At the HSE06 on r2SCAN geometries level, a Ga atom (bonded to 4 O; 3.87 Å from the defect) at an O vacancy holding two H (charge +2; as one H on metal and a hydroxyl; the missing O was bonded to 2 Ga and 1 Zn; nearest metals Ga at 1.9 Å, Ga at 2.2 Å, Zn at 2.6 Å, Ga at 3.0 Å and Ga at 3.6 Å) in amorphous In-Ga-Zn-O (In:Ga:Zn = 1:4:1) (remark: such values missed their lab check; a learned potential made the glass) shows a quadrupole interaction constant C_Q of the ⁷¹Ga nucleus of -19.7 MHz. At the r2SCAN level, a Ga atom (bonded to 5 O; 3.67 Å from the defect) at an O vacancy (charge +2; the missing O was bonded to 1 In, 2 Ga and 1 Zn; nearest metals Zn at 2.2 Å, Ga at 2.3 Å, Ga at 2.3 Å, In at 2.5 Å and Ga at 3.3 Å) in amorphous In-Ga-Zn-O (In:Ga:Zn = 2:3:1) (remark: such values missed their lab check; a learned potential made the glass; includes a lasting rearrangement of the glass) shows a quadrupole interaction constant C_Q of the ⁷¹Ga nucleus of 12.6 MHz and an electric-field-gradient (EFG) asymmetry η of 0.57. At the LAK on r2SCAN geometries level, a Ga atom (bonded to 5 O; to 4 O without the defect; 2.19 Å from the defect) at an O vacancy (charge +2; the missing O was bonded to 3 Ga; nearest metals Ga at 2.2 Å, Ga at 2.6 Å, Ga at 2.6 Å, Ga at 3.1 Å and Ga at 3.2 Å) in non-crystalline In-Ga oxide of metal composition In:Ga = 1:2 (remark: such values missed their lab check; a learned potential made the glass; includes a lasting rearrangement of the glass; the sign means little, as η is near 1) shows a quadrupole interaction constant C_Q of the ⁷¹Ga nucleus of -20.1 MHz. At the HSE06 on r2SCAN geometries level, a Ga atom (bonded to 4 O at 1.80 to 1.95 Å) in amorphous Ga-Zn oxide (Ga:Zn = 2:1) (defect-free, quenched sample 7) (remark: such values missed their lab check; a learned potential made the glass) shows a quadrupole interaction constant C_Q of the ⁷¹Ga nucleus of 21.8 MHz. According to HSE06 on r2SCAN geometries, a Ga atom (bonded to 4 O; 3.31 Å from the defect) at interstitial H (charge -1; as H on metal; nearest metals Ga at 1.7 Å, Zn at 1.7 Å, Ga at 3.0 Å, Ga at 3.1 Å and Ga at 3.2 Å) in non-crystalline Ga-Zn oxide of metal composition Ga:Zn = 5:1 (remark: such values missed their lab check; a learned potential made the glass; usually not the lowest form at this charge; includes a lasting rearrangement of the glass) has a quadrupole interaction constant C_Q of the ⁷¹Ga nucleus of -19.0 MHz. At the HSE06 on r2SCAN geometries level, a Ga atom (bonded to 4 O; to 5 O without the defect; 2.18 Å from the defect) at an O vacancy (charge +2; the missing O was bonded to 1 In, 1 Ga and 2 Zn; nearest metals Zn at 1.9 Å, Ga at 2.2 Å, In at 2.6 Å, Zn at 2.7 Å and Zn at 3.0 Å) in a-InGaZnO4 (low density, 4.75 g/cc) (remark: such values missed their lab check; a learned potential made the glass; includes a lasting rearrangement of the glass) shows a quadrupole interaction constant C_Q of the ⁷¹Ga nucleus of 23.0 MHz. At the r2SCAN level, a Ga atom (bonded to 4 O; 3.91 Å from the defect) at interstitial H (charge +1; as a hydroxyl; nearest metals Ga at 2.2 Å, Ga at 2.5 Å, In at 2.6 Å, Ga at 2.8 Å and Ga at 3.0 Å) in non-crystalline In-Ga oxide of metal composition In:Ga = 1:5 (remark: such values missed their lab check; a learned potential made the glass) shows a quadrupole interaction constant C_Q of the ⁷¹Ga nucleus of -22.1 MHz and an electric-field-gradient (EFG) asymmetry η of 0.75. According to r2SCAN, a Ga atom (bonded to 4 O; 3.62 Å from the defect) at an O vacancy holding two H (charge 0; as two H on metals; the missing O was bonded to 1 Ga and 3 Zn; nearest metals Ga at 1.8 Å, Zn at 2.1 Å, Zn at 2.2 Å, Zn at 3.1 Å and Zn at 3.2 Å) in non-crystalline Ga-Zn oxide of metal composition Ga:Zn = 1:2 (remark: such values missed their lab check; a learned potential made the glass; includes a lasting rearrangement of the glass) has a quadrupole interaction constant C_Q of the ⁷¹Ga nucleus of 11.2 MHz and an electric-field-gradient (EFG) asymmetry η of 0.51. According to LAK on r2SCAN geometries, a Ga atom (bonded to 5 O; to 4 O without the defect; 3.01 Å from the defect) at an O vacancy (charge +2; the missing O was bonded to 2 In, 1 Ga and 1 Zn; nearest metals Ga at 2.1 Å, Zn at 2.4 Å, In at 2.4 Å, In at 2.7 Å and Ga at 3.0 Å) in amorphous In-Ga-Zn-O (In:Ga:Zn = 2:1:2) (remark: such values missed their lab check; a learned potential made the glass; includes a lasting rearrangement of the glass) has a quadrupole interaction constant C_Q of the ⁷¹Ga nucleus of -13.4 MHz. According to r2SCAN, a Ga atom (bonded to 5 O at 1.88 to 2.09 Å) in amorphous In-Ga-Zn oxide (In:Ga:Zn = 1:3:2) (defect-free, quenched sample 6) (remark: such values missed their lab check; a learned potential made the glass) has a quadrupole interaction constant C_Q of the ⁷¹Ga nucleus of -13.7 MHz and an electric-field-gradient (EFG) asymmetry η of 0.43. At the r2SCAN level, a Ga atom (bonded to 4 O at 1.81 to 1.86 Å) in amorphous In-Ga-Zn oxide (In:Ga:Zn = 2:1:1) (defect-free, quenched sample 8) (remark: such values missed their lab check; a learned potential made the glass) shows a quadrupole interaction constant C_Q of the ⁷¹Ga nucleus of 20.0 MHz and an electric-field-gradient (EFG) asymmetry η of 0.49. According to r2SCAN, a Ga atom (bonded to 4 O at 1.82 to 1.86 Å) (the higher in coupling of 2 such) in amorphous Ga2O3 (a-Ga2O3) (quenched structure 8, no defects) (remark: such values missed their lab check; a learned potential made the glass) has a quadrupole interaction constant C_Q of the ⁷¹Ga nucleus of -11.6 MHz and an electric-field-gradient (EFG) asymmetry η of 0.69. According to HSE06 on r2SCAN geometries, a Ga atom (bonded to 4 O at 1.82 to 1.91 Å) (the higher in coupling of 2 such) in non-crystalline Ga-Zn oxide of metal composition Ga:Zn = 1:1 (quenched structure 3, no defects) (remark: such values missed their lab check; a learned potential made the glass) has a quadrupole interaction constant C_Q of the ⁷¹Ga nucleus of 17.9 MHz. At the r2SCAN level, a Ga atom (bonded to 4 O at 1.80 to 1.89 Å) in amorphous In-Ga-Zn-O (In:Ga:Zn = 4:1:1) (quenched structure 6, no defects) (remark: such values missed their lab check; a learned potential made the glass) shows a quadrupole interaction constant C_Q of the ⁷¹Ga nucleus of 21.9 MHz and an electric-field-gradient (EFG) asymmetry η of 0.67. At the HSE06 on r2SCAN geometries level, a Ga atom (bonded to 5 O at 1.85 to 2.02 Å) in amorphous In-Ga-Zn oxide (In:Ga:Zn = 1:3:6) (defect-free, quenched sample 5) (remark: such values missed their lab check; a learned potential made the glass) shows a quadrupole interaction constant C_Q of the ⁷¹Ga nucleus of -17.4 MHz. According to LAK on r2SCAN geometries, a Ga atom (bonded to 4 O; 2.90 Å from the defect) at an O vacancy holding two H (charge +2; as one H on metal and a hydroxyl; the missing O was bonded to 3 In and 1 Zn; nearest metals In at 2.1 Å, In at 2.1 Å, Zn at 2.5 Å, In at 2.6 Å and Zn at 3.2 Å) in amorphous In-Ga-Zn-O (In:Ga:Zn = 2:1:3) (remark: such values missed their lab check; a learned potential made the glass) has a quadrupole interaction constant C_Q of the ⁷¹Ga nucleus of 16.0 MHz. According to LAK on r2SCAN geometries, a Ga atom (bonded to 4 O; 3.91 Å from the defect) at an O vacancy holding one H (charge +1; as H on metal; the missing O was bonded to 1 In and 2 Ga; nearest metals Ga at 1.7 Å, Ga at 2.1 Å, In at 2.5 Å, Ga at 3.0 Å and Zn at 3.6 Å) in amorphous In-Ga-Zn oxide (In:Ga:Zn = 3:2:1) (remark: such values missed their lab check; a learned potential made the glass; the sign means little, as η is near 1) has a quadrupole interaction constant C_Q of the ⁷¹Ga nucleus of 20.9 MHz. At the r2SCAN level, a Ga atom (bonded to 4 O; 3.56 Å from the defect) at interstitial H (charge -1; as H on metal; nearest metals Ga at 1.7 Å, In at 2.1 Å, Zn at 3.5 Å, Ga at 3.6 Å and Ga at 3.8 Å) in amorphous In-Ga-Zn-O (In:Ga:Zn = 1:2:1) (remark: such values missed their lab check; a learned potential made the glass; usually not the lowest form at this charge; includes a lasting rearrangement of the glass) shows a quadrupole interaction constant C_Q of the ⁷¹Ga nucleus of 27.3 MHz and an electric-field-gradient (EFG) asymmetry η of 0.52. According to HSE06 on r2SCAN geometries, a Ga atom (bonded to 4 O; 3.80 Å from the defect) at an O vacancy (charge 0; the missing O was bonded to 1 Ga and 3 Zn; nearest metals Ga at 1.5 Å, Zn at 1.6 Å, Zn at 2.7 Å, Zn at 2.8 Å and Zn at 3.1 Å) in non-crystalline Ga-Zn oxide of metal composition Ga:Zn = 1:5 (remark: such values missed their lab check; a learned potential made the glass) has a quadrupole interaction constant C_Q of the ⁷¹Ga nucleus of 17.5 MHz. According to LAK on r2SCAN geometries, a Ga atom (bonded to 4 O; 3.99 Å from the defect) at an O vacancy with one H 4.1 Å away (charge -1; as H on metal; the missing O was bonded to 1 In and 2 Ga; the metals nearest to the vacant site are In at 1.6 Å, In at 1.6 Å, In at 2.9 Å, In at 3.2 Å and Ga at 3.5 Å) in amorphous In-Ga oxide (In:Ga = 2:1) (remark: such values missed their lab check; a learned potential made the glass; metals trap two of the electrons, and in HSE06 such forms are almost never as stable as charge +1) has a quadrupole interaction constant C_Q of the ⁷¹Ga nucleus of -21.2 MHz. According to r2SCAN, a Ga atom (bonded to 4 O at 1.80 to 1.89 Å) in non-crystalline In-Ga oxide of metal composition In:Ga = 3:1 (quenched structure 5, no defects) (remark: such values missed their lab check; a learned potential made the glass) has a quadrupole interaction constant C_Q of the ⁷¹Ga nucleus of 21.5 MHz and an electric-field-gradient (EFG) asymmetry η of 0.78.